A surface Zr atom (bonded to 6 O, and to N of the adsorbate; 1.1 Å below the adsorbate-free surface's top heavy atom) beside the adsorbed product of the step O-H* + Ta(NMe2)5 → O-Ta(NMe2)4* + HNMe2 on surface-hydroxylated m-ZrO₂(001) (7.5 OH_br/nm²) (coverage 0.93 per nm²) was studied in r²SCAN ΔSCF on r²SCAN+rVV10 geometries (remark: its lab check passed, but had no case like this; its calibration, in a metal, may not carry over; the product may have lower forms; less sure for a transition metal in a compound), where its BE(Zr 3d5/2) relative to E_vac of the surface prior to adsorption (single-line experimental calibration) equals 186.63 eV.
the joint HF–H₃PO₄ attack on the Si-O bond of Si(OH)₂F-OH in water (3 further explicit waters, etchant at 1 mol/L, its parts already together, associative path) was studied in ωB97M-V/C-PCM//B3LYP-D4 (remark: this method missed its lab check), where its Gibbs free energy of the product complex relative to the separated reactants at 25 °C equals -4.1 kJ/mol.
Within one-shot HSE06 on r²SCAN+rVV10 orbitals and geometries, a slab model of the monoclinic Hf₀.₅Zr₀.₅O₂ (111) surface (P21/c, free-standing, 5 cation layers) (Hf and Zr in alternate planes, with 3 NH3 taken up on each face per 49 Å² cell) (remark: not checked against measurements; sensitive to the arrangement of H) is found to have a shift in bulk-based ionization potential from the bare-slab value (averaged over both surfaces) of -2.78 eV.
Within r²SCAN ΔSCF on r²SCAN+rVV10 geometries, a Zr atom (in Cl3Zr; bonded to 3 Cl, and to 3 O of the surface) of reacted ZrCl4 (split into Cl3Zr (on O) and Cl (with no bond to the surface)) on Si(111)–OH (one Si–OH bond on each surface Si) (coverage 0.87 per nm²) (remark: not checked against measurements; an idealized termination; other products may be lower; less sure for a transition metal in a compound) is found to have an initial-state contribution to the zirconium 3d5/2 chemical shift from zirconium with 4 bonded chlorine neighbours in ZrCl₄ vapour of -0.81 eV.
Within r²SCAN-D4/SMD//B3LYP-D4 with 12 explicit outer waters, the acid dissociation [MoOF(OH)₂(H₂O)₂] ⇌ [MoOF(OH)₃(H₂O)]⁻ + H⁺ in water (remark: the same calculation in ωB97M-V/SMD missed its lab check; the method's mean absolute error on like measurements is 2.6 log units) is found to have an acid dissociation constant (pKa) at 25 °C of 4.7.
Within ωB97X-D3(BJ), the pre-reactive complex of the abstraction Ga(C₂H₅)₃ + CH₃ → Ga(CH₃CH)(C₂H₅)₂ + CH₄ in the gas phase (doublet) is found to have a distance between the C and H atoms whose bond is broken in the reaction of 1.10 angstrom, a carbon-hydrogen bond order from Mayer analysis for the bond that the reaction breaks of 0.92, a C-H bond distance (bond that forms during the reaction) of 3.33 angstrom and a Mayer bond order of the C–H bond formed in the reaction of 0.00.
Within transition-state theory on ωB97M-V//r²SCAN+rVV10, the reaction O-AlH2(NEtMe2)* + H2O → O-AlH(OH)(NEtMe2)* + H2 (co-reactant's ligand exchange; following O-H* + AlH3(NEtMe2) → O-AlH2(NEtMe2)* + H2; the grafted Al is bonded to one O and one OH of the surface) on hydroxylated α-Al₂O₃ substrate, (0001) face, bridging OH site density 15.3 nm⁻² (1.37 nm² cell) (remark: r2SCAN+rVV10 missed its lab check on barriers; other bonds change too) is found to have a log₁₀ of the rate of crossing the barrier from the gas, per free site, in s⁻¹, at p = 1 Torr and T = 100 °C of 2.2, a log₁₀ of the rate of crossing the barrier from the gas, per free site, in s⁻¹, at p = 1 Torr and T = 200 °C of 2.4, a log₁₀ of the rate of crossing the barrier from the gas, per free site, in s⁻¹, at p = 1 Torr and T = 300 °C of 2.5, a log₁₀ of the rate of crossing the barrier from the gas, per free site, in s⁻¹, at p = 1 Torr and T = 400 °C of 2.6, a base-10 logarithm of the rate constant (s⁻¹) at 100 °C, with the adsorbed state as the initial state of 3.8 and a base-10 logarithm of the rate constant (s⁻¹) at 200 °C, with the adsorbed state as the initial state of 5.8.
Within r²SCAN+rVV10, Pt(MeCp)Me3 adsorbed on a free monolayer of WS2 (coverage 0.72 per nm², intact) is found to have a surface deformation energy of 0.00 eV, an adsorbate deformation energy of 0.01 eV, an interaction energy between the deformed adsorbate and the deformed surface of -0.56 eV and a nonlocal correlation contribution to the adsorption energy (dispersion) of -0.47 eV.
Within PBEsol on HSE06 geometries, Sn on Hf's site next to interstitial O in monoclinic HfO2 [P21/c] (charge -1, spin 1/2, about C1 symmetry, nucleus: O with 3 Hf at 2.04 to 2.14 Å, 2.5 Å from the atom with the most spin) (remark: this charge is never the stable one) is found to have a ¹⁷O hyperfine coupling (Axx + Ayy + Azz)/3 of -6.89 MHz, an anisotropic part b of the ¹⁷O hyperfine interaction (A∥ = a_iso + 2b) of -7.92 MHz, an oxygen-17 quadrupole coupling constant (QCC) of 0.71 MHz and a ∫(ρ↑ − ρ↓) dV over the atom's Voronoi cell of 0.048 electrons.
the reaction Si2H6* → SiH3SiH2* + H* on Si-terminated NbSi2(10-12) precovered with 16.3 F per nm² (1.53 nm² cell) was studied in harmonic transition-state theory on rev-vdW-DF2 (remark: this method missed its lab check on clean surfaces' barriers; the surface itself rearranges; it may split as it lands; the layer has a lower arrangement that the search missed; the layer rearranges into a higher form than its reference, and a lower one may exist; may include a further rebuilding of the surface), where its lg(k_fwd/s⁻¹) at 200 °C equals -4.5, its lg(k_fwd/s⁻¹) at 300 °C equals -1.7 and its lg(k_fwd/s⁻¹) at 400 °C equals 0.3.
The etch step *GaBr2 + HBr(g) → *GaBr2-Br + H (on 1 O) (HBr splitting its H-Br bond; once the site has reacted with 2 HBr) on unpassivated β-Ga₂O₃ (010) surface (1.37 nm² cell) was studied in r²SCAN+rVV10 (remark: the surface is metastable, as it has a lower form), where its highest occupied level of the slab relative to the vacuum level before reaction equals -6.45 eV and its lowest unoccupied level of the slab relative to the vacuum level before reaction equals -4.55 eV.
Within r2SCAN meta-GGA, Arᵢ in Ti₂N [P4₂/mnm] (another low site, Ar next to 8 Ti and 4 N, 1.93 Å from the nearest ideal Ti site) is found to have an Ar Bader charge of -0.39 e and a QTAIM atomic basin volume of Ar of 14.3 Å³.
Within r²SCAN+rVV10, the reaction O-H* + Si2Cl6 → O-Si(SiCl3)Cl2* + HCl (first ligand exchange; SiCl3 = trichlorosilyl) on hydroxylated MgO(111), with 13.1 bridging OH per nm² (0.91 nm² cell) (remark: includes a rearrangement of the surface; that state lies past the path's highest saddle) is found to have a vibrational zero-point contribution to the adsorption energy ΔE_ads in the pre-reaction complex of 0.04 eV.
The In(Al)-v(Al) associate in AlAs (in the lowest form on its migration path) was studied in GGA-PBEsol (remark: a rival form or path lies close; not checked against measurements), where its lowest principal value of the force dipole tensor at defect charge q = -3, Fermi level at the top of the valence band (positive when it dilates the crystal) equals -3.4 eV, its elastic dipole tensor, middle principal component, q = -3, EF at VBM, positive if the defect expands the lattice equals -2.8 eV and its elastic dipole tensor, max. principal value (q = -3, EF at VBM, > 0 for expansion) equals -2.2 eV.
Within PBE0-D3(BJ) on r²SCAN+rVV10 geometries, the reaction Ta-O + HBr → Ta-Br + H-O of one molecule with one Ta-O bond in Ta₂O₅ in the amorphous state (mean over 3 typical bonds) (remark: the same calculation in r2SCAN+rVV10 missed its lab check on reaction energies; a learned potential made the glass; the search is unsure in glasses with a metal; many such bonds gave no path; at some sites the attacked bond doesn't fully break; at some sites the search may have missed a lower form; at some sites it includes a lasting rearrangement of the glass) is found to have a reaction energy ΔE referenced to the isolated molecule and the bare glass, negative if favorable of 1.68 eV.
the gas-phase proton-transfer reaction RuCl₄ + HCOOH → Ru(HCOO)Cl₃ + HCl was studied in transition-state theory with Eckart tunneling on ωB97M-V//ωB97X-D3(BJ) (remark: this method missed its lab check on rates; a ground state's spin is unsure; needs a change of spin, so may be far slower; another path, which needs no crossing of spins, may set the rate), where its common logarithm of the high-pressure-limit reaction probability per collision at 100 °C on the triplet potential energy surface equals -8.1, its common logarithm of the high-pressure-limit reaction probability per collision at 200 °C on the triplet potential energy surface equals -7.3, its common logarithm of the high-pressure-limit reaction probability per collision at 300 °C on the triplet potential energy surface equals -6.7 and its common logarithm of the high-pressure-limit reaction probability per collision at 400 °C on the triplet potential energy surface equals -6.3.